| formula | symmetry | system | method | ionization potential [eV] |
|---|---|---|---|---|
| strontium bismuth tantalate (010) | Aea2, orthorhombic | SrO termination above 2 O, from the bulk band edges | r2SCAN | 3.9 |